| compound | symmetry | system | theory | calculated energy band gap [eV] |
|---|---|---|---|---|
| ordered Cd$_{0.5}$Zn$_{0.5}$SnAs$_{2}$ | I$\bar{4}$ | pressure: 4.5 GPa | rSCAN | 0.39 |